First-principles data

AuPd9Ta2 (P4/mmm, #123)
functional: DFT-r2SCAN
wavelength of the reflectance dip: 430 nm
reflectance at the local minimum of the reflection spectrum: 59 %